According to LDA, a (001)-oriented rutile O2Sn surface (t_film = 4.8 Å) has a surface energy γ of 2.39 J/m^2.

At the WC level, a (111)-oriented face-centered cubic Al surface (t_film = 7.0 Å) (remark: doubtful: it includes the strain energy of another functional's geometry) shows a surface energy γ of 0.88 J/m^2. Measurements on Al (Fm-3m) find a mean surface energy of 0.98 J/m² (crystal-vapor).

According to PBE+D3, the (001) surface of α-cristobalite SiO2 in P43212 (12.0 Å film) (remark: doubtful: it includes the strain energy of another functional's geometry) has a surface energy γ of 2.11 J/m^2. In the lab, SiO2 (phase not stated) shows a mean surface energy of 0.307 J/m² (silica).

According to LAK, a (100)-oriented GaPRu2 surface in P2_1, no. 4 (t_film = 9.5 Å) (remark: doubtful: it includes the strain energy of another functional's geometry) has a surface energy γ of 1.81 J/m^2.

According to PBEsol, a (010)-oriented BiGa2In2P3 surface in Cm, no. 8 (t_film = 10.2 Å) has a surface energy γ of 0.48 J/m^2.

At the SevenNet-0 (machine-learned potential) level, a (10-10)-oriented CoIr surface in P6_3/mmc, no. 194 (t_film = 6.9 Å) (remark: not the ground state) shows a surface energy γ of 2.32 J/m^2.

At the PBE level, a (010)-oriented O5Ta2 surface in Pmmn, no. 59 (t_film = 13.0 Å) (remark: doubtful: it includes the strain energy of another functional's geometry) shows a surface energy γ of 0.55 J/m^2.

At the MACE-MPA-0 (machine-learned potential) level, a (100)-oriented GaIn2Te3 surface in Immm, no. 71 (t_film = 8.7 Å) shows a surface energy γ of 0.19 J/m^2.

At the PBEsol level, a (110)-oriented NbP surface in I4_1md, no. 109 (t_film = 5.9 Å) shows a surface energy γ of 2.49 J/m^2.

According to PBEsol, a (100)-oriented HgMg4Te5 surface in I-4, no. 82 (t_film = 20.4 Å) has a surface energy γ of 0.49 J/m^2.

According to r2SCAN+D4, a (0001)-oriented Bi-I surface (t_film = 3.9 Å) has a surface energy γ of 0.23 J/m^2. In experiments on Bi (phase not stated), the mean surface energy is 0.55 J/m² (523 K, approximate value).

At the PBEsol+D3(BJ) level, a (110)-oriented CaClPSr surface in P4/mmm, no. 123 (t_film = 15.2 Å) (remark: doubtful: it includes the strain energy of another functional's geometry) shows a surface energy γ of 0.56 J/m^2.

At the PBE level, the (010) surface of FeCoB2 in Pmc21 (7.9 Å film) shows a surface energy γ of 2.94 J/m^2.

According to PET-OMat-S (machine-learned potential), a (11-20)-oriented AgCo surface in P-6m2, no. 187 (t_film = 5.3 Å) has a surface energy γ of 1.00 J/m^2.

According to PBEsol, a (100)-oriented AgCuIn4 surface in I422, no. 97 (t_film = 13.5 Å) has a surface energy γ of 0.69 J/m^2.

According to RPBE, a (010)-oriented Mo2Si6W surface in Immm, no. 71 (t_film = 7.8 Å) (remark: doubtful: it includes the strain energy of another functional's geometry) has a surface energy γ of 2.22 J/m^2.